We ran transition-state theory on optB88-vdW//r2SCAN+rVV10 on bis(ethylcyclopentadienyl)ruthenium adsorbed on chlorinated m-HfO2(-111) (2.3 terminal Cl/nm², 6.9 bridging Cl/nm²) (1.31 nm² supercell) (remark: not checked against measurements; includes the strain of a crowded layer) and found that its Arrhenius parameter Ea of molecular desorption at 250 °C is 0.76 eV, its log10 k_des (k_des in s⁻¹) for desorption of the intact molecule at 150 °C is 8.3, its log10 k_des (k_des in s⁻¹) for desorption of the intact molecule at 250 °C is 10.1, its log10 k_des (k_des in s⁻¹) for desorption of the intact molecule at 350 °C is 11.2 and its log10 k_des (k_des in s⁻¹) for desorption of the intact molecule at 450 °C is 12.1.
When (dimethylamino)trimethylsilane adsorbed on clean W(110) surface (1.13 nm² supercell) is calculated with transition-state theory on optB88-vdW//r2SCAN+rVV10 (remark: not checked against measurements), the Arrhenius parameter Ea of molecular desorption at 250 °C is 1.09 eV, the log10 k_des (k_des in s⁻¹) for desorption of the intact molecule at 150 °C is 6.1, the log10 k_des (k_des in s⁻¹) for desorption of the intact molecule at 250 °C is 8.6, the log10 k_des (k_des in s⁻¹) for desorption of the intact molecule at 350 °C is 10.2 and the log10 k_des (k_des in s⁻¹) for desorption of the intact molecule at 450 °C is 11.4.
When CO2/MoSi2(110) (tetragonal phase, Mo/Si-terminated) is calculated with detailed balance with unit sticking on optB88-vdW//rev-vdW-DF2 (remark: the same calculation in rev-vdW-DF2 missed its lab check on binding energies), the log10 k_des (s⁻¹) at 200 °C is 6.8, the log10 k_des (s⁻¹) at 300 °C is 8.6 and the log10 k_des (s⁻¹) at 400 °C is 9.7.
We ran PBEsol + Landauer transport on the Σ11 (77-1)/(-5-57)[1-10] asymmetric tilt grain boundary in fcc Ir (remark: the same calculation in r2SCAN missed its lab check) and found that its RA is 0.543 fΩ m², its average electron reflection coefficient, incident from the (77-1) grain is 52.8 %, its average electron reflection coefficient, incident from the (-5-57) grain is 50.9 % and its area-normalised Landauer conductance, G/A is 0.9538 ×10¹⁵ S/m².
When the bcc tungsten (110) junction with a 11-atomic-plane N-terminated rock-salt TiN(111) liner (listed bottom to top, 10:9:10 surface-cell match, strain ≤ 1.3%, close-packed rows parallel) is calculated with r2SCAN (remark: this method missed its lab check; an idealized interface), the work of adhesion Wad of the interface between TiN and the top W layer is 4.41 J/m².
When the gas-phase reaction MoCp(allyl)(CO)2 → MoCp(allyl)(CO) + CO is calculated with a collision-limit estimate on ωB97M-V//PBE0-D3(BJ) (remark: not checked against measurements; a ground state's spin is unsure), the upper limit of log10 k∞ (k∞ in s⁻¹) at 200 °C is -2.1, the upper limit of log10 k∞ (k∞ in s⁻¹) at 300 °C is 1.5 and the upper limit of log10 k∞ (k∞ in s⁻¹) at 400 °C is 4.0.
We ran r2SCAN + T-matrix and Boltzmann transport on F_P in InP (1×10²⁰ cm⁻³ neutral defects, fluorine relaxed off-site into a vacancy–interstitial-like configuration) (remark: this method missed its lab check; rough, as an atom is too loosely held to be harmonic) and found that its phonon thermal conductivity at room temperature with the defect's mass mismatch but unchanged force constants is 62.6 W/mK and its LTC at room temperature with the defect modelled solely by changes in interatomic force constants is 14.6 W/mK.
We ran ωB97X-D3(BJ) on the gas-phase reaction H2O + cyclo[CH2SiH2CH2SiH2] → CH3SiH2CH2SiH2OH (second reactant: a molecular model of a carbosilane ring of two Si; surface modeled: a low-k organosilicate) and found that its entropy of reaction at 298 K and 1 bar is -115.2 J/(mol K) and its zero-point energy correction to the reaction enthalpy is 10.5 kJ/mol.